DFT results

Within DFT (r2SCAN), ZrCr4Se8 [P-3m1] ((0001) in-plane biaxial strain of +2.25%) is found to have a calculated bandgap of 0.00 eV.

Pb5SO8 [P21/c] (+1% biaxial strain in the (001) plane) was studied in HSEsol+SOC, where its calculated bandgap equals 3.13 eV.

Within HSE12, TcUC2 [Pnma] (applied [001]–[100] shear of +3%) is found to have a calculated bandgap of 0.00 eV.

Within rev-vdW-DF2, V2MoC [Cmcm] is found to have a calculated bandgap of 0.00 eV.